Simulation summary

[r²SCAN] Cs2K3NpO6 (space group C2/m): energy above hull = 30 meV/atom, cohesive energy = 4.28 eV/atom, density = 4.71 g/cm³, formation energy with spin-orbit coupling = -2.202 eV/atom
[r2SCAN+rVV10] monoclinic USr2Cs2Se6 (space group C2/m, monoclinic): electrons per atom (filled shells, Cs 5p) = 6.0, band centre from the valence band top (filled shells, Cs 5p) = -7.93 eV, electrons per atom (filled shells, U 6d) = 2.9, electrons per atom (filled shells, U 5f) = 2.8, band centre from the valence band top (filled shells, U 5f) = -0.85 eV, electrons per atom (filled shells, Se 4p) = 4.8
[r2SCAN+rVV10] trigonal NiBiSe (space group P3m1, trigonal): states at the Fermi level per eV per atom of its element (Bi 6s) = 0.022, states at the Fermi level per eV per atom of its element (Bi 6p) = 0.31, states at the Fermi level per eV per atom of its element (Ni 3d) = 0.40, states at the Fermi level per eV per atom of its element (Se 4p) = 0.47
[r²SCAN] Ni2RhSn (space group C2/m): magnetic moment = 0.23 μB/atom
[r2SCAN+rVV10] rhombohedral AmCsTe2 (space group R-3m, rhombohedral): states at Fermi level with spin-orbit coupling = 0.80 per eV per atom
[r2SCAN+rVV10 shifted to the HSE06 gap] triclinic ZrCu2RbCl8 (space group P-1, triclinic): refractive index at long wavelengths = 2.09, electronic permittivity = 4.36, refractive index at 589 nm = 1.80, birefringence at long wavelengths = 0.474, birefringence at 589 nm = 0.218, onset of direct absorption at 1 per μm = 1.06 eV
[r²SCAN] monoclinic Rh2Fe (space group Cm, monoclinic): mean Bader charge (Fe) = 0.58 e, mean Bader charge (Rh) = -0.29 e
[r2SCAN shifted to the HSE06 gap] Ba2Nd2Cu2Ti2O11 (space group P4/mmm): refractive index at 589 nm (across c) = 2.45, refractive index at 589 nm (along c) = 2.15